Simulation summary

amorphous Al76Zr24 oxynitride with 40% N / r2SCAN+rVV10 (remark: a learned potential made the glass) / Cahill-Pohl lower limit to the thermal conductivity at room temperature: 1.3 W/m·K / high-temperature limit of the Cahill-Pohl minimum thermal conductivity: 1.7 W/m·K / longitudinal acoustic (LA) sound velocity vLA: 7.71 km s⁻¹ / shear-wave velocity VS: 4.17 km s⁻¹
non-crystalline 30.2SiO2-11.7Al2O3-58.1TeO2 (mol%) / r2SCAN+rVV10 (remark: a learned potential made the glass) / Cahill-Pohl lower limit to the thermal conductivity at room temperature: 0.71 W/m·K / high-temperature limit of the Cahill-Pohl minimum thermal conductivity: 0.75 W/m·K / longitudinal acoustic (LA) sound velocity vLA: 3.79 km s⁻¹ / shear-wave velocity VS: 2.22 km s⁻¹
non-crystalline 68.2ZrO2-17.6Ta2O5-14.1SiO2 (mol%) / r2SCAN+rVV10 (remark: a learned potential made the glass) / Cahill-Pohl lower limit to the thermal conductivity at room temperature: 0.97 W/m·K / high-temperature limit of the Cahill-Pohl minimum thermal conductivity: 1.1 W/m·K / longitudinal acoustic (LA) sound velocity vLA: 5.07 km s⁻¹ / shear-wave velocity VS: 2.79 km s⁻¹
non-crystalline Sb41Se59 / r2SCAN+rVV10 (remark: a learned potential made the glass; its conductivities tend to be high) / Cahill-Pohl lower limit to the thermal conductivity at room temperature: 0.26 W/m·K / high-temperature limit of the Cahill-Pohl minimum thermal conductivity: 0.26 W/m·K / longitudinal acoustic (LA) sound velocity vLA: 2.23 km s⁻¹ / shear-wave velocity VS: 1.21 km s⁻¹
amorphous Si65H22N7C6 at 2.010 g/cm³ / r2SCAN+rVV10 (remark: a learned potential made the glass; the alloy has partly unmixed) / Cahill-Pohl lower limit to the thermal conductivity at room temperature: 1.1 W/m·K / high-temperature limit of the Cahill-Pohl minimum thermal conductivity: 1.3 W/m·K / longitudinal acoustic (LA) sound velocity vLA: 6.83 km s⁻¹ / shear-wave velocity VS: 4.07 km s⁻¹
non-crystalline 53.6La2O3-28.2Al2O3-18.2HfO2 (mol%) / r2SCAN+rVV10 (remark: a learned potential made the glass) / Cahill-Pohl lower limit to the thermal conductivity at room temperature: 0.80 W/m·K / high-temperature limit of the Cahill-Pohl minimum thermal conductivity: 0.88 W/m·K / longitudinal acoustic (LA) sound velocity vLA: 4.78 km s⁻¹ / shear-wave velocity VS: 2.44 km s⁻¹
amorphous Ge5Te62Se33 / r2SCAN+rVV10 (remark: a learned potential made the glass; its conductivities tend to be high) / Cahill-Pohl lower limit to the thermal conductivity at room temperature: 0.24 W/m·K / high-temperature limit of the Cahill-Pohl minimum thermal conductivity: 0.24 W/m·K / longitudinal acoustic (LA) sound velocity vLA: 2.17 km s⁻¹ / shear-wave velocity VS: 1.16 km s⁻¹
non-crystalline 81.8In2O3-18.2SiO2 (mol%) / r2SCAN+rVV10 (remark: a learned potential made the glass) / Cahill-Pohl lower limit to the thermal conductivity at room temperature: 0.88 W/m·K / high-temperature limit of the Cahill-Pohl minimum thermal conductivity: 0.97 W/m·K / longitudinal acoustic (LA) sound velocity vLA: 4.91 km s⁻¹ / shear-wave velocity VS: 2.44 km s⁻¹
non-crystalline 80HfO2-8.1Y2O3-11.9SiO2 (mol%) / r2SCAN+rVV10 (remark: a learned potential made the glass) / Cahill-Pohl lower limit to the thermal conductivity at room temperature: 0.92 W/m·K / high-temperature limit of the Cahill-Pohl minimum thermal conductivity: 1.0 W/m·K / longitudinal acoustic (LA) sound velocity vLA: 4.82 km s⁻¹ / shear-wave velocity VS: 2.54 km s⁻¹
amorphous Zn64In22Zr14 oxide / r2SCAN+rVV10 (remark: a learned potential made the glass) / Cahill-Pohl lower limit to the thermal conductivity at room temperature: 0.95 W/m·K / high-temperature limit of the Cahill-Pohl minimum thermal conductivity: 1.1 W/m·K / longitudinal acoustic (LA) sound velocity vLA: 5.22 km s⁻¹ / shear-wave velocity VS: 2.56 km s⁻¹
non-crystalline Sb20Ag15Ge15Se50 / r2SCAN+rVV10 (remark: a learned potential made the glass; its conductivities tend to be high) / Cahill-Pohl lower limit to the thermal conductivity at room temperature: 0.33 W/m·K / high-temperature limit of the Cahill-Pohl minimum thermal conductivity: 0.34 W/m·K / longitudinal acoustic (LA) sound velocity vLA: 2.66 km s⁻¹ / shear-wave velocity VS: 1.37 km s⁻¹
non-crystalline 57In2O3·43Ga2O3 / r2SCAN+rVV10 (remark: a learned potential made the glass) / Cahill-Pohl lower limit to the thermal conductivity at room temperature: 0.94 W/m·K / high-temperature limit of the Cahill-Pohl minimum thermal conductivity: 1.1 W/m·K / longitudinal acoustic (LA) sound velocity vLA: 5.15 km s⁻¹ / shear-wave velocity VS: 2.63 km s⁻¹